DFT results

Compound  Symmetry  Case  Method  Remark  Result  experiment
antifluorite Li2Se  Fm-3m  -  PBEsol+D3  -  calculated band gap 3.25 eV  -
AlBP2  P-4m2  -  r²SCAN  -  me* 0.44 m0  -
zinc oxide (ZnO)  -  -2.25% biaxial strain in the (0001) plane, other dimensions held  GLLB-SC  -  hole effective mass (harmonic mean over directions) 0.712 m0  unstrained ZnO (P63mc): hole mass = 0.59 m_e (overall value)
C2NbTa  P4/mmm  -  r²SCAN  -  Debye temperature ΘD from the average sound velocity 635.4 K  -
zinc selenide (ZnSe)  -  -  Stillinger-Weber (force field)  -  Debye temperature ΘD from the average sound velocity 265.7 K  Debye temperature = 278 K (sphalerite, 0 K)
CaPb2P2  P-3m1  -  GGA-PBEsol  -  elastic stiffness constant C44 13.62 GPa; Poisson's ratio from the Hill-averaged bulk and shear moduli 0.262; polycrystalline longitudinal sound velocity 3.064 km/s; transverse elastic wave velocity in the polycrystal 1.740 km/s; Debye temperature ΘD from the average sound velocity 192.7 K  -
antifluorite potassium selenide  -  -  GGA-PBEsol  without LO-TO splitting  highest Γ-point phonon frequency 124 1/cm  -
zincblende zinc sulfide  F-43m  at 1.5 GPa  WC  -  hole effective mass (harmonic mean over directions) 0.353 m0  ZnS (zincblende, F-43m) at ambient pressure: hole mass = 0.59 m_e (300 K)